Q: What does the learned potential PET-MAD, at its own relaxed structure and not DFT's give for ZrNH in Pmmn?
A: The relaxed volume (MLIP only) is 11.81 Å3/atom, the MLIP formation energy of the MLIP-relaxed structure is -1.139 eV per atom and the E_hull (ML potential only, no DFT relaxation) is 160 meV/atom.